We ran optPBE-vdW on TaNbRh2In (Cmcm) and found that its volume per atom is 17.4 Å³/atom. We ran rVV10 on Ga4Al4TeSe7 (P3m1) (+2% uniaxial strain along [11-20]) (remark: without LO-TO splitting) and found that its maximum zone-center phonon frequency (no LO-TO splitting) is 431 cm-1. When BiSe2 (Ibam) is calculated with r2SCAN meta-GGA (remark: without LO-TO splitting), the maximum zone-center phonon frequency (no LO-TO splitting) is 158 cm-1. When ZnHg4SSe4 (R3m, No. 160) is calculated with DFT (PBEsol), the volume per atom is 26.8 Å³/atom.